With GGA-PBEsol, we obtain for the (010) surface of SnGe2N4 (space group P21/m) (8.1 Å film) (remark: doubtful: it includes the strain energy of another functional's geometry) a surface energy of 1.81 J/m².
With optB88-vdW, we obtain for a (10-10)-oriented Ti2HfCN2 surface (space group P-3m1) (film 10.7 angstroms in thickness) (remark: doubtful: it includes the strain energy of another functional's geometry) a surface energy of 3.22 J/m².
With GGA-PBE, we obtain for a (001) slab of naumannite (silver selenide) (film 11.5 angstroms in thickness) a surface energy of 0.26 J/m².
Calculations on the (11-20) surface of WTiC2 (space group R-3m) (9.1 Å film) with RPBE (remark: doubtful: it includes the strain energy of another functional's geometry) yield a surface energy of 2.65 J/m².
With PET-OMAD-S (machine-learned potential), we obtain for a (11-20)-oriented SnPbGe2 surface (space group R3m) (film 6.7 angstroms in thickness) a surface energy of 0.63 J/m².
With RPBE, we obtain for a (11-20)-oriented HgZnSSe surface (space group P3m1) (film 10.1 angstroms in thickness) (remark: doubtful: it includes the strain energy of another functional's geometry) a surface energy of 0.08 J/m².
Calculations on a (11-20)-oriented trigonal barium disilicide surface (space group P-3m1) (film 12.2 angstroms in thickness) with r²SCAN (remark: doubtful: it includes the strain energy of another functional's geometry) yield a surface energy of 0.47 J/m².
Calculations on a (010)-oriented GaAlSb2 surface (space group Cm) (film 8.4 angstroms in thickness) with LDA (remark: doubtful: it includes the strain energy of another functional's geometry) yield a surface energy of 0.62 J/m².
Calculations on the (010) surface of Au2O3 (space group Fdd2) (6.4 Å film) with MACE-MPA-0 (machine-learned potential) yield a surface energy of 0.98 J/m².
Calculations on a (11-20)-oriented ScGaO3 surface (space group R3c) (film 5.2 angstroms in thickness) with GGA-PBEsol yield a surface energy of 1.31 J/m².
With r²SCAN, we obtain for a (11-20)-oriented B3As2Sb surface (space group P3m1) (film 7.0 angstroms in thickness) a surface energy of 1.29 J/m².
With revPBE+D3(BJ), we obtain for a (11-20)-oriented zinc silicon nitride surface (space group P3m1) (film 9.1 angstroms in thickness) (remark: doubtful: it includes the strain energy of another functional's geometry) a surface energy of 1.52 J/m².
Calculations on the (001) surface of GaAl2 (space group Immm) (4.3 Å film) with PET-OMAD-S (machine-learned potential) yield a surface energy of 1.04 J/m².
With RPBE, we obtain for a (100)-oriented In2PBr surface (space group Pmn21) (film 4.1 angstroms in thickness) (remark: doubtful: it includes the strain energy of another functional's geometry) a surface energy of -0.09 J/m².
Calculations on a (11-20)-oriented NiAs-type chromium monotelluride surface (film 10.1 angstroms in thickness) with r²SCAN (remark: doubtful: it includes the strain energy of another functional's geometry) yield a surface energy of 0.55 J/m².
Calculations on a (11-20)-oriented VWCN surface (space group R3m) (film 9.0 angstroms in thickness) with GGA-PBEsol yield a surface energy of 2.43 J/m².
With r²SCAN, we obtain for the (010) surface of ScAlN2 (space group Pna21) (13.7 Å film) a surface energy of 1.90 J/m².
With GGA-PBE, we obtain for the (010) surface of TiRuO4 (space group Cmmm) (13.3 Å film) a surface energy of 0.49 J/m².
With GGA-PBEsol, we obtain for the (100) surface of YSc2InN4 (space group I4/mmm) (7.0 Å film) a surface energy of 1.08 J/m².
Calculations on a (010)-oriented In3GaP4 surface (space group Cm) (film 10.2 angstroms in thickness) with r²SCAN yield a surface energy of 0.73 J/m².
Calculations on a (11-20)-oriented scandium aluminate surface (space group R-3) (film 7.5 angstroms in thickness) with rigid-ion Morse (force field) yield a surface energy of 2.05 J/m².
Calculations on the (001) surface of PtPdSe2S2 (space group P21/c) (5.6 Å film) with PET-MAD-S 1.6+D3(BJ) (machine-learned potential) yield a surface energy of 0.67 J/m².
With GGA-PBEsol, we obtain for the (11-20) surface of InAlP2 (space group P3m1) (10.0 Å film) a surface energy of 0.71 J/m².
Calculations on a (10-10)-oriented hcp yttrium surface (space group P63/mmc) (film 9.3 angstroms in thickness) with MACE-MPA-0 (machine-learned potential) yield a surface energy of 0.07 J/m².
Calculations on a (100)-oriented SrZnNF surface (space group P4/nmm) (film 7.3 angstroms in thickness) with AM05 yield a surface energy of 0.87 J/m².
With GGA-PBE, we obtain for the (110) surface of zinc-blende InSb (space group F-43m) (9.2 Å film) (remark: doubtful: it includes the strain energy of another functional's geometry) a surface energy of 0.34 J/m².
With PET-OMat-S (machine-learned potential), we obtain for a (11-20)-oriented BaZrPI surface (space group R3m) (film 6.1 angstroms in thickness) a surface energy of 0.42 J/m².
With GGA-PBEsol, we obtain for a (110)-oriented cubic indium nitride surface (film 7.1 angstroms in thickness) a surface energy of 1.44 J/m².
With PET-OMAD-S (machine-learned potential), we obtain for a (111)-oriented body-centered cubic potassium surface (film 7.6 angstroms in thickness) a surface energy of 0.11 J/m². In the lab, K (bcc, Im-3m) shows a mean surface energy of 0.149 J/m².
Calculations on a (11-20)-oriented diniobium carbide surface (space group P-3m1) (film 7.8 angstroms in thickness) with PW91 (remark: doubtful: it includes the strain energy of another functional's geometry) yield a surface energy of 2.91 J/m².
With MACE-MPA-0 (machine-learned potential), we obtain for a (10-10)-oriented MgSn2Br6 surface (space group P-31m) (film 12.3 angstroms in thickness) a surface energy of 0.13 J/m².
Calculations on a (010)-oriented AgGaSeTe surface (space group Cc) (film 8.6 angstroms in thickness) with vdW-DF-cx (remark: doubtful: it includes the strain energy of another functional's geometry) yield a surface energy of 0.41 J/m².